First-principles data

crystal & symmetry & case & theory & remark & axial ¹⁸⁹Os hyperfine coupling b (A∥ = a + 2b) [MHz] \\
\hline
monoclinic ZrO2 & P21/c & Os on Zr's site, charge +2, spin 1, about C1 symmetry, nucleus: Os with 7 O at 1.88 to 2.10 Å, part of the defect and with the most spin & DD-PBE0 on HSE06 geometries & transition-metal guests' couplings missed their lab check; the orbital term is left out, and may be large; the isotropic part lacks core polarization & 23.1 \\
rutile SnO$_{2}$ & P4$_{2}$/mnm, #136 & Sn-site Os (Os$_\text{Sn}$), charge +3, spin 1/2, about D2h symmetry, nucleus: Os with 6 O at 1.85 to 1.89 Å, part of the defect and with the most spin & r²SCAN on HSE06 geometries & transition-metal guests' couplings missed their lab check; the orbital term is left out, and may be large; the isotropic part lacks core polarization; in a test radical the isotropic part was over 25% off the all-electron value & -64.8 \\